Formula & System & Theory & Remark & Result \\
\hline
a-Al2O3 with a surface OH coverage of 7.2 per nm² & reaction W(CO)6 → W(CO)5* + CO at a full inhibitor layer of (dimethylamino)trimethylsilane (bound by SiMe3(NMe2) + H* → SiC3H9* + C2H7N; 2.7 per nm²), surface cell area 1.11 nm², p = 10 Pa & transition-state theory on ωB97M-V//r²SCAN+rVV10 & not checked against measurements; one patch of a glass that a learned potential made; the slab has a lower form; with estimated vibrations & Arrhenius activation energy for reaction from the adsorbed state (250 °C) 2.79 eV; common logarithm of the forward reaction rate coefficient (per second, from the adsorbed state) at 250 °C -14.7; log10(k_rev/s⁻¹) at 250 °C 8.6; base-10 logarithm of the reactive sticking coefficient, 250 °C -25.8 \\
a-Ta2O5 with a surface OH coverage of 4.7 per nm² & reaction O-H* + Hf(MeCp)2Me(OMe) → O-Hf(MeCp)2(OMe)* + CH4 (Hf(MeCp)2Me(OMe) = methoxo(methyl)bis(methylcyclopentadienyl)hafnium), surface cell area 1.27 nm², p = 10 Pa & transition-state theory on rev-vdW-DF2//r²SCAN+rVV10 & this method missed its lab check on sticking probabilities; one patch of a glass that a learned potential made; the adsorbed molecule has a nearly broken bond; the slab has a lower form & Arrhenius activation energy for reaction from the adsorbed state (250 °C) 0.43 eV; common logarithm of the forward reaction rate coefficient (per second, from the adsorbed state) at 250 °C 8.3 \\
amorphous Si3N4 with 4.3 NH2 and 4.3 NH per nm² & reaction N-H* + TiCl4 → N-TiCl3* + HCl at a full inhibitor layer of acetic acid (bound by AcOH + NH2* → C2H3O2* + NH3; 4.3 per nm²), 1.16 nm² cell, gas at 10 Pa & transition-state theory on optB88-vdW//r²SCAN+rVV10 & not checked against measurements; its edge-sharing tetrahedra may be unusually reactive; one patch of a glass that a learned potential made; the slab has a lower form; with estimated vibrations & Arrhenius activation energy for reaction from the adsorbed state (250 °C) 1.30 eV; common logarithm of the forward reaction rate coefficient (per second, from the adsorbed state) at 250 °C 0.5; log10(k_rev/s⁻¹) at 250 °C 8.8; base-10 logarithm of the reactive sticking coefficient, 250 °C -6.7 \\
bare C54-phase TiSi2(001) & reaction Hf(NMe2)4 → C8H23HfN4* + H* (by C-H scission; Hf(NMe2)4 = tetrakis(dimethylamido)hafnium) at a full inhibitor layer of acetic acid (bound by AcOH → C2H3O2* + H*; 3.2 per nm²), less one molecule per cell,, surface cell area 1.57 nm², p = 10 Pa & transition-state theory on r²SCAN+rVV10 & not checked against measurements; the slab has a lower form; with estimated vibrations & Arrhenius activation energy for reaction from the adsorbed state (250 °C) 1.06 eV; log10 of the pre-exponential factor for the reaction from the adsorbed state in s⁻¹ at 250 °C 13.1; common logarithm of the forward reaction rate coefficient (per second, from the adsorbed state) at 250 °C 2.9; log10(k_rev/s⁻¹) at 250 °C 10.1; base-10 logarithm of the reactive sticking coefficient, 250 °C -5.6 \\
a-HfO2 with a surface OH coverage of 6.7 per nm² & reaction [C2F3O2]* + HfCp(NMe2)3 → NMe2* + [C2F3O2]Hf(C5H5)(NMe2)2* (HfCp(NMe2)3 = (cyclopentadienyl)tris(dimethylamido)hafnium) at a full inhibitor layer of CF3COOH (bound by CF3COOH + OH* → C2O2F3* + H2O; 4.2 per nm²), surface cell area 1.19 nm², p = 10 Pa & transition-state theory on ωB97M-V//r²SCAN+rVV10 & not checked against measurements; an unconfirmed saddle; one patch of a glass that a learned potential made; with estimated vibrations & Arrhenius activation energy for reaction from the adsorbed state (250 °C) 1.04 eV; common logarithm of the forward reaction rate coefficient (per second, from the adsorbed state) at 250 °C 0.6; log10(k_rev/s⁻¹) at 250 °C 6.8; log10 of the forward turnover frequency in s⁻¹ at 250 °C, neglecting the reverse reaction -8.0 \\
Ru (0001), bare & reaction Ru(EtCp)2 → C14H17Ru* + H* (by C-H scission; Ru(EtCp)2 = bis(ethylcyclopentadienyl)ruthenium) at a full inhibitor layer of pivalic acid (bound by tBuCOOH → C5H9O2* + ½ H2; 3.8 per nm²), surface cell area 1.57 nm², p = 10 Pa & transition-state theory on r²SCAN+rVV10 & not checked against measurements; an unconfirmed saddle; the inhibitors move aside, over an unknown barrier; with estimated vibrations & Arrhenius activation energy for reaction from the adsorbed state (250 °C) 0.72 eV; log10 of the pre-exponential factor for the reaction from the adsorbed state in s⁻¹ at 250 °C 12.8; common logarithm of the forward reaction rate coefficient (per second, from the adsorbed state) at 250 °C 5.9; log10(k_rev/s⁻¹) at 250 °C 8.3; base-10 logarithm of the reactive sticking coefficient, 250 °C -7.0 \\
W (110), bare & reaction HfCp(NMe2)3 → C11H22HfN3* + H* (by C-H scission; HfCp(NMe2)3 = (cyclopentadienyl)tris(dimethylamido)hafnium) at a full inhibitor layer of trimethylamine (bound by NMe3 → C3H8N* + ½ H2; 3.4 per nm²), less one molecule per cell,, surface cell area 1.48 nm², p = 10 Pa & transition-state theory on rev-vdW-DF2//r²SCAN+rVV10 & not checked against measurements; with estimated vibrations & Arrhenius activation energy for reaction from the adsorbed state (250 °C) 0.78 eV; common logarithm of the forward reaction rate coefficient (per second, from the adsorbed state) at 250 °C 0.7; log10(k_rev/s⁻¹) at 250 °C 6.8; base-10 logarithm of the reactive sticking coefficient, 250 °C -10.6 \\
OH-covered Cu2O(100) (5.6 bridging OH per nm²), a model for native Cu oxide & reaction [C6H6N]* + Hf(NMe2)4 → NMe2* + [C6H6N]Hf(NMe2)3 (Hf(NMe2)4 = tetrakis(dimethylamido)hafnium) at a full inhibitor layer of aniline (bound by aniline + OH* → C6H6N* + H2O; 4.2 per nm²), surface cell area 1.43 nm², p = 10 Pa & transition-state theory on optB88-vdW//r²SCAN+rVV10 & not checked against measurements; a surface atom is drawn up, over an unknown barrier; an inhibitor lifts off the surface, over an unknown barrier; from a constrained structure, not a true saddle; with estimated vibrations & Arrhenius activation energy for reaction from the adsorbed state (250 °C) 3.86 eV; common logarithm of the forward reaction rate coefficient (per second, from the adsorbed state) at 250 °C -27.3; base-10 logarithm of the reactive sticking coefficient, 250 °C -38.6 \\
Co (0001), bare & reaction Ru(tmm)(CO)3 → C7H5O3Ru* + H* (by C-H scission; Ru(tmm)(CO)3 = tricarbonyl(trimethylenemethane)ruthenium) at a full inhibitor layer of ethanol (bound by EtOH → C2H5O* + ½ H2; 5.4 per nm²), surface cell area 1.47 nm², p = 10 Pa & transition-state theory on optB88-vdW//r²SCAN+rVV10 & not checked against measurements; an unconfirmed saddle; the inhibitors move aside, over an unknown barrier; with estimated vibrations & Arrhenius activation energy for reaction from the adsorbed state (250 °C) 1.49 eV; common logarithm of the forward reaction rate coefficient (per second, from the adsorbed state) at 250 °C -2.1; log10(k_rev/s⁻¹) at 250 °C 11.0; base-10 logarithm of the reactive sticking coefficient, 250 °C -16.1 \\
fluorine-functionalized amorphous SiO2 at a coverage of 4.1 F/nm² & reaction SiMe3(NMe2) → SiMe3* + NMe2* (opening one of the surface's Si-O bonds; SiMe3(NMe2) = (dimethylamino)trimethylsilane), surface cell area 1.45 nm², p = 10 Pa & transition-state theory on ωB97M-V//r²SCAN+rVV10 & r2SCAN+rVV10 missed its lab check on sticking probabilities; an unconfirmed saddle; one patch of a glass that a learned potential made; the slab has a lower form; with estimated vibrations & Arrhenius activation energy for reaction from the adsorbed state (250 °C) 1.04 eV; common logarithm of the forward reaction rate coefficient (per second, from the adsorbed state) at 250 °C 0.4; log10(k_rev/s⁻¹) at 250 °C -3.9; base-10 logarithm of the reactive sticking coefficient, 250 °C -11.6 \\
amorphous TiO2 with 4.1 OH per nm² & reaction O-H* + HfCpCl3 → O-Hf(C5H5)Cl2* + HCl (HfCpCl3 = trichloro(cyclopentadienyl)hafnium), 1.46 nm² cell, gas at 10 Pa & transition-state theory on optB88-vdW//r²SCAN+rVV10 & r2SCAN+rVV10 missed its lab check on sticking probabilities; one patch of a glass that a learned potential made; with estimated vibrations & Arrhenius activation energy for reaction from the adsorbed state (250 °C) 0.45 eV; common logarithm of the forward reaction rate coefficient (per second, from the adsorbed state) at 250 °C 8.7; log10(k_rev/s⁻¹) at 250 °C 10.9; base-10 logarithm of the reactive sticking coefficient, 250 °C 0.0 \\
amorphous MoO3 with 4.1 OH per nm² (a model of molybdenum's native oxide) & reaction OH* + EtOH → OEt* + H2O (EtOH = ethanol), 1.46 nm² cell, gas at 10 Pa & transition-state theory on optB88-vdW//r²SCAN+rVV10 & r2SCAN+rVV10 missed its lab check on sticking probabilities; one patch of a glass that a learned potential made & Arrhenius activation energy for reaction from the adsorbed state (250 °C) 0.88 eV; common logarithm of the forward reaction rate coefficient (per second, from the adsorbed state) at 250 °C 4.0; base-10 logarithm of the reactive sticking coefficient, 250 °C -2.5 \\
amorphous Si2N2O functionalized with NH2 at 1.7/nm², OH at 3.4/nm² and NH at 3.4/nm² & reaction O-H* + Ge2H6 → O-GeH2(GeH3)* + H2, surface cell area 1.18 nm², p = 10 Pa & transition-state theory on optB88-vdW//r²SCAN+rVV10 & r2SCAN+rVV10 missed its lab check on sticking probabilities; its edge-sharing tetrahedra may be unusually reactive; one patch of a glass that a learned potential made; the slab has a lower form; with estimated vibrations & Arrhenius activation energy for reaction from the adsorbed state (250 °C) 1.58 eV; common logarithm of the forward reaction rate coefficient (per second, from the adsorbed state) at 250 °C -4.0; log10(k_rev/s⁻¹) at 250 °C -1.6; base-10 logarithm of the reactive sticking coefficient, 250 °C -15.5 \\
bare WC(0001), ending in W & reaction Ru(EtCp)2 → C14H17Ru* + H* (by C-H scission; Ru(EtCp)2 = bis(ethylcyclopentadienyl)ruthenium) at a full inhibitor layer of aniline (bound by aniline → C6H6N* + ½ H2; 3.4 per nm²), surface cell area 0.88 nm², p = 10 Pa & transition-state theory on optB88-vdW//r²SCAN+rVV10 & not checked against measurements; an unconfirmed saddle; crowded by its periodic images; other bonds change too; with estimated vibrations & Arrhenius activation energy for reaction from the adsorbed state (250 °C) 1.47 eV; common logarithm of the forward reaction rate coefficient (per second, from the adsorbed state) at 250 °C -0.8 \\
Cu (111), bare & reaction RuO4 → RuO3* + O* at a full inhibitor layer of 1,2,4-triazole (bound by triazole → C2H2N3* + ½ H2; 5.4 per nm²), less one molecule per cell,, surface cell area 1.48 nm², p = 10 Pa & transition-state theory on rev-vdW-DF2//r²SCAN+rVV10 & not checked against measurements; an unconfirmed saddle; the inhibitors move aside, over an unknown barrier; with estimated vibrations & Arrhenius activation energy for reaction from the adsorbed state (250 °C) 1.06 eV; common logarithm of the forward reaction rate coefficient (per second, from the adsorbed state) at 250 °C 3.0; log10(k_rev/s⁻¹) at 250 °C 10.0; log10 of the forward turnover frequency in s⁻¹ at 250 °C, neglecting the reverse reaction 3.0 \\
Si(100)-(2×1), with one Cl on each dimer atom & reaction Cl* + B2H6 → H* + B2H5Cl, 1.18 nm² cell, gas at 10 Pa & transition-state theory on optB88-vdW//r²SCAN+rVV10 & r2SCAN+rVV10 missed its lab check on sticking probabilities & Arrhenius activation energy for reaction from the adsorbed state (250 °C) 1.80 eV; common logarithm of the forward reaction rate coefficient (per second, from the adsorbed state) at 250 °C -6.1; log10(k_rev/s⁻¹) at 250 °C -3.9; base-10 logarithm of the reactive sticking coefficient, 250 °C -18.9 \\
TiN(111), with a full layer of O in the places of the next N, and H on one O in three & reaction O-H* + Si(nPr)(OMe)3 → O-Si(nPr)(OMe)2* + MeOH (Si(nPr)(OMe)3 = trimethoxy(propyl)silane), 0.93 nm² cell, gas at 10 Pa & transition-state theory on rev-vdW-DF2//r²SCAN+rVV10 & this method missed its lab check on sticking probabilities; includes a surface proton's move & Arrhenius activation energy for reaction from the adsorbed state (250 °C) 0.90 eV; common logarithm of the forward reaction rate coefficient (per second, from the adsorbed state) at 250 °C 0.8 \\
Mo (110), bare & reaction MoO2Cl2 → MoO2Cl* + Cl* at a full inhibitor layer of ethanol (bound by EtOH → C2H5O* + ½ H2; 5.9 per nm²), less one molecule per cell,, surface cell area 1.54 nm², p = 10 Pa & transition-state theory on rev-vdW-DF2//r²SCAN+rVV10 & not checked against measurements; an unconfirmed saddle; the reference layer relaxed to a lower form; with estimated vibrations & Arrhenius activation energy for reaction from the adsorbed state (400 °C) 0.05 eV; common logarithm of the forward reaction rate coefficient (per second, from the adsorbed state) at 400 °C 12.8; log10(k_rev/s⁻¹) at 400 °C 12.3; log10 of the forward turnover frequency in s⁻¹ at 400 °C, neglecting the reverse reaction 4.2 \\
bare tetragonal W2N(001), of the β-Mo2N type & reaction aniline → C6H6N* + H* (by C-H scission, on the surface's metal atoms), surface cell area 1.46 nm², p = 10 Pa & transition-state theory on optB88-vdW//r²SCAN+rVV10 & r2SCAN+rVV10 missed its lab check on sticking probabilities; its electronic state is in doubt; the slab has a lower form & Arrhenius activation energy for reaction from the adsorbed state (250 °C) 0.56 eV; common logarithm of the forward reaction rate coefficient (per second, from the adsorbed state) at 250 °C 7.0; log10(k_rev/s⁻¹) at 250 °C 5.0; base-10 logarithm of the reactive sticking coefficient, 250 °C 0.0 \\
Pt (111), bare & reaction HfCl4 → HfCl3* + Cl* at a full inhibitor layer of aniline (bound by aniline → aniline*; 1.8 per nm²), surface cell area 1.67 nm², p = 10 Pa & transition-state theory on rev-vdW-DF2//r²SCAN+rVV10 & not checked against measurements; from a constrained structure, not a true saddle; the top may be a constrained point on the way into the layer; with estimated vibrations & Arrhenius activation energy for reaction from the adsorbed state (250 °C) 0.43 eV; common logarithm of the forward reaction rate coefficient (per second, from the adsorbed state) at 250 °C 9.3; log10(k_rev/s⁻¹) at 250 °C 4.7; log10 of the forward turnover frequency in s⁻¹ at 250 °C, neglecting the reverse reaction 4.1 \\
AlN(0001), with NH2 on three in four of the top Al atoms and NH3 on the rest, carrying the product of N-H* + Ru(EtCp)2 → N-Ru(EtCp)* + EtCpH & reaction Ru(EtCp)* + H2 → RuH* + EtCpH, surface cell area 1.00 nm², p = 10 Pa & transition-state theory on optB88-vdW//r²SCAN+rVV10 & not checked against measurements; a higher saddle may lie on the way; the polar slab has an unscreened field; the precursor's own reaction is doubtful; the reference surface relaxed to a lower form & Arrhenius activation energy for reaction from the adsorbed state (250 °C) 1.38 eV; common logarithm of the forward reaction rate coefficient (per second, from the adsorbed state) at 250 °C -3.5; log10(k_rev/s⁻¹) at 250 °C 10.7; log10 of the forward turnover frequency in s⁻¹ at 250 °C, neglecting the reverse reaction -10.6 \\